DFT results

formula & space group & functional & result \\
\hline
MoNiPd & No. 44 & r²SCAN & avg. Bader vol. (Mo) 13.5 Å3; avg. Bader vol. (Ni) 11.7 Å3; avg. Bader vol. (Pd) 15.2 Å3 \\
Na$_4$BiIn$_3$S$_8$ & No. 166 & r²SCAN & avg. Bader vol. (Na) 9.4 Å3; avg. Bader vol. (Bi) 20.7 Å3; avg. Bader vol. (In) 15.3 Å3; avg. Bader vol. (S) 30.5 Å3 \\
KNaTcBr$_6$ & No. 163 & r2SCAN+rVV10 & avg. Bader vol. (K) 21.9 Å3; avg. Bader vol. (Na) 9.5 Å3; avg. Bader vol. (Tc) 13.9 Å3; avg. Bader vol. (Br) 40.1 Å3 \\
YMg$_{14}$Hf & No. 38 & r²SCAN & avg. Bader vol. (Y) 22.0 Å3; avg. Bader vol. (Mg) 19.6 Å3; avg. Bader vol. (Hf) 76.3 Å3 \\
WFe$_2$Ni$_6$ & No. 12 & r²SCAN & avg. Bader vol. (W) 13.8 Å3; avg. Bader vol. (Fe) 10.4 Å3; avg. Bader vol. (Ni) 11.2 Å3 \\
Zr3O2 & R-3c & r²SCAN & avg. Bader vol. (Zr) 17.1 Å3; avg. Bader vol. (O) 10.3 Å3 \\
BaRhBiSb & No. 63 & r2SCAN+rVV10 & avg. Bader vol. (Ba) 27.6 Å3; avg. Bader vol. (Rh) 23.1 Å3; avg. Bader vol. (Bi) 26.9 Å3; avg. Bader vol. (Sb) 35.7 Å3 \\
MgInGa6 & Pmm2 & r²SCAN & avg. Bader vol. (Mg) 8.2 Å3; avg. Bader vol. (In) 23.8 Å3; avg. Bader vol. (Ga) 21.0 Å3 \\